1. Ru substituting for Sc at the Σ11 (113)[1-10] symmetric tilt grain boundary in L12 Al3Sc, substituting on the most compressed Sc site, one solute atom per 1.11 nm²: DFT-r2SCAN (remark: not checked against measurements) segregation energy from a substitutional site in bulk Al3Sc (negative if bound) -0.10 eV
2. antipolar orthorhombic (Pbca) HfO2 co-doped with 6.25 cat.% Al and 6.25 cat.% Ta, in-plane lattice fixed to the polar phase's (001) plane at -2% biaxial strain, most stable orientation of this phase, one Hf28Al2Ta2O64 special quasirandom structure: HSE06 on r²SCAN+rVV10 geometries (remark: not checked against measurements) energy relative to the polar Pca21 film -20.3 meV per formula unit
3. a-Ga-Zn-O (cation ratio Ga:Zn = 2:1), Ga atom (bonded to 4 O; 1.74 Å from the defect) at an O vacancy with one H 3.4 Å away (charge +1; as H on metal; the missing O was bonded to 2 Ga and 1 Zn; the metals nearest to the vacant site are Ga at 1.7 Å, Ga at 2.0 Å, Zn at 2.1 Å, Ga at 3.3 Å and Zn at 3.4 Å): HSE06 on r²SCAN geometries (remark: such values missed their lab check; a learned potential made the glass) quadrupole coupling C_Q of ⁷¹Ga -22.1 MHz
4. the reaction Al(N(CH3)2)(Me-amd)* → Al(N(CH3)2)* + Me-amd* on Al/Cu-terminated η2-CuAl(001) (axes b < c < a), Me-amd: N,N'-dimethylacetamidinate: harmonic transition-state theory on optB88-vdW//rev-vdW-DF2 (remark: the same calculation in rev-vdW-DF2 missed its lab check on barriers; the saddle has no imaginary mode on a rigid slab; DFT didn't follow the whole path) log10 of the forward rate constant in s⁻¹ (200 °C) -1.3, log10 of the forward rate constant in s⁻¹ (300 °C) 1.1, log10 of the forward rate constant in s⁻¹ (400 °C) 2.7, log10 of the backward rate constant in s⁻¹ (300 °C, per site at unit coverages) -0.5
5. SiO2 layer on Si(110), Si dangling bond (backed by three Si, a centre of the Pb family) with added F near the interface, 0.9 Å from interface 2 on the Si side: DFT-r2SCAN (remark: one site in one model; the site was built around H, so may be tight; a lower structure may be missing; not checked against measurements) binding energy (positive if bound) relative to a free F atom (charge 0 before and after) 5.48 eV, binding energy (positive if bound) relative to a free F atom (Fermi level at the VBM of Si) 5.48 eV, binding energy (positive if bound) relative to a free F atom (Fermi level at mid-gap of Si) 5.48 eV, binding energy (positive if bound) relative to a free F atom (Fermi level at the CBM of Si) 5.48 eV
6. zinc monoxide (ZnO), Ag–Sn defect pair (Ag_Zn–Sn_Zn), charge +2, spin 1/2, about C1 symmetry, nucleus: O with 3 Zn at 1.98 Å and 1 Ag at 2.15 Å, 2.15 Å from the atom with the most spin: DFT-HSE06 isotropic ¹⁷O hyperfine coupling a -46.9 MHz, axial ¹⁷O hyperfine coupling b (A∥ = a + 2b) -37.5 MHz, quadrupole coupling eQVzz/h of ¹⁷O -4.04 MHz, field-gradient asymmetry η 0.05, net spin on the atom (in its Voronoi cell) 0.225 electrons, net s spin on the atom (in its PAW sphere) 0.007 electrons
7. the reaction CH4* → CH3* + H* on Si-terminated IrSi(011) (axes b < a < c) precovered with 8.9 CH3 per nm², 1.57 nm² cell: harmonic transition-state theory on r²SCAN+rVV10//rev-vdW-DF2 (remark: the same calculation in rev-vdW-DF2 missed its lab check on clean surfaces' barriers; the layer rearranges into a lower form than its reference; the layer has a lower arrangement that the search missed; counts from the reactant's rearranged layer; the top may be too high, as its layer is in a higher form than the reactant's) log10 of the forward rate constant in s⁻¹ (200 °C) -9.8, log10 of the forward rate constant in s⁻¹ (300 °C) -6.5, log10 of the forward rate constant in s⁻¹ (400 °C) -4.2
8. amorphous HfO2 on amorphous In2O3, O vacancy (charge +2; at the interface; nearest its centre are O at 1.9 Å, O at 2.0 Å and O at 2.3 Å) in a stack: PBEsol on HSE06 geometries (remark: atoms' shifts narrowly missed their lab check; one small model of the interface; includes a wider rearrangement of the stack) initial-state O 1s binding-energy shift caused by the defect (one atom 1.9 Å from the defect's centre) 0.90 eV, initial-state O 1s binding-energy shift caused by the defect (one atom 2.0 Å from the defect's centre) 0.49 eV, initial-state O 1s binding-energy shift caused by the defect (one atom 2.3 Å from the defect's centre) 0.66 eV, initial-state Hf 4f binding-energy shift caused by the defect (one atom 2.3 Å from the defect's centre) 0.39 eV, initial-state Hf 4f binding-energy shift caused by the defect (one atom 2.4 Å from the defect's centre) 0.42 eV, initial-state Hf 4f binding-energy shift caused by the defect (one atom 2.5 Å from the defect's centre) -0.08 eV
9. α-cristobalite SiO2(101) with a single-silanol surface concentration of 4.9 × 10¹⁴ cm⁻², reaction O-SiHCl2* + OH → O-SiCl2* + H2O (hydrogen abstraction by a radical; following O-H* + SiHCl3 → O-SiHCl2* + HCl; the grafted Si is bonded to one O of the surface), computational cell spanning 1.63 nm^2: HSE06-D3(BJ)//r²SCAN+rVV10 with a CCSD(T) cluster correction (remark: not checked against measurements) reaction energy (from the separated reactants to the separated products) -1.10 eV, reaction energy (from the separated reactants to the adsorbed products, before desorption) -1.38 eV, desorption energy of the gaseous product 0.28 eV
10. hydroxylated α-Al2O3(0001), with 15.3 bridging OH per nm², reaction O-H* + SiH3Cl → O-SiH3* + HCl (first ligand exchange), computational cell spanning 1.37 nm^2: r²SCAN+rVV10 zero-point correction to the activation barrier (from the adsorbed state) -0.01 eV, zero-point correction to the transition-state energy (relative to the separated reactants) 0.03 eV, zero-point correction to the adsorption energy before reaction 0.05 eV, zero-point correction to the reaction energy (from the separated reactants to the separated products) -0.09 eV
11. Pca2_1 Hf0.5Zr0.5O2(001) ferroelectric capacitor with Si-terminated CoSi2(001) electrodes under short-circuit boundary conditions, 8 cation planes thick, ordered alloy, fluorite-type CoSi2 strained to fit the film, abrupt single-domain model, polarization counted from cubic fluorite, with 1/2 N added for each outermost cation at its top interface, polarized toward the top interface: PBEsol on r²SCAN+rVV10 geometries (remark: the same calculation in HSE06 missed its lab check; the electrode is strained by up to 5.1%) electron barrier (interface that the polarization points away from) 1.21 eV, electron barrier (interface that the polarization points toward) 0.81 eV, hole barrier (interface that the polarization points away from) 2.81 eV, hole barrier (interface that the polarization points toward) 3.21 eV
12. In-Ga-Zn oxide (amorphous, 2:1:1 metal atomic ratio), O atom (bonded to 3 In and 1 Zn at 2.05 to 2.23 Å), quenched structure 8, no defects: r²SCAN with semicore states (remark: such values missed their lab check; a learned potential made the glass) quadrupole coupling C_Q of ¹⁷O -2.06 MHz
13. monoclinic zirconium(IV) oxide, Zr-site Os, charge +3, spin 1/2, about C1 symmetry, nucleus: O with 1 Os at 1.94 Å and 3 Zr at 2.28 to 2.49 Å, 1.94 Å from the atom with the most spin: DFT-HSE06 net p spin on the atom (in its PAW sphere) 0.060 electrons
14. beta-trisilicon tetranitride (P6_3/m), Al–C defect pair (Al_Si–C_N), lowest-energy configuration for each charge state: DFT-HSE06 (remark: the pair may not be bound; the supercell may bias an open shell's anisotropy; not checked against measurements) lowest principal value of the elastic dipole (positive if it expands the crystal) (charge -1, Fermi level at the valence band top) 10.9 eV, middle principal value of the elastic dipole (positive if it expands the crystal) (charge -1, Fermi level at the valence band top) 12.7 eV, highest principal value of the elastic dipole (positive if it expands the crystal) (charge -1, Fermi level at the valence band top) 17.4 eV
15. elementary step SiClI3* + * → SiI3* + Cl* on Mo5Si3(110) with Si termination: harmonic transition-state theory on r²SCAN+rVV10//rev-vdW-DF2 (remark: the same calculation in rev-vdW-DF2 missed its lab check on barriers) log10 of the forward rate constant in s⁻¹ (200 °C) 4.9, log10 of the forward rate constant in s⁻¹ (300 °C) 6.3, log10 of the forward rate constant in s⁻¹ (400 °C) 7.3, log10 of the backward rate constant in s⁻¹ (300 °C, per site at unit coverages) 4.1, log10 of the reaction probability per collision from the gas (300 °C) 0.0
16. amorphous InGaZnO4 surface at a coverage of 6.9 OH per nm², In atom (in ClHInO; bonded to O and Cl, and to 3 O of the surface) of the adsorbed product of the step O-InCl2* + H2O → O-InCl(OH)* + HCl (earlier: InCl3 monomer binds at O-H and loses Cl as HCl), adsorption density 0.86 nm⁻²: r²SCAN on r²SCAN+rVV10 geometries (remark: one small patch, and a learned potential made the glass; the surface is metastable, as it has a lower form; the product may have lower forms) Bader charge of In (ground state) 1.86 e, Bader charge of In (with the core hole, counting its charge) 2.26 e, adsorbate's gain of Bader electrons with the core hole (which overstates the charge transfer) 0.38